Calculations on an O atom (bonded to H and C, and to Hf of the surface; donating an H bond to O) of intact adsorbed hexafluoroacetylacetone (enol) on bare m-HfO2(001) surface (coverage 0.95 per nm²) with HSE06 ΔSCF on r2SCAN+rVV10 geometries (remark: not checked against measurements; the surface is metastable, as it has a lower form; at best metastable, as a reacted form is lower; a bond of the surface opens) yield an O 1s XPS binding-energy shift w.r.t. O bonded to H and C in gas-phase 1,1,1,5,5,5-hexafluoro-2,4-pentanedione (Hhfac) of -1.91 eV.